First-principles data

* Be12 O21 Sb4 [No. 36]: a learned potential, on a structure that the potential relaxed and DFT didn't MLIP-relaxed volume (no DFT relaxation) 9.07 Å^3/atom, energy of formation ΔEf from a machine-learned interatomic potential at the geometry optimized with that potential rather than DFT -2.586 eV/atom, ΔE_MLIP vs. competing phases (MLIP-relaxed, not DFT-relaxed) 0.0 meV/atom
* Cr1 F7 Sn1 [No. 13]: r2SCAN+U+rVV10 volumetric mass density 4.95 g/cm3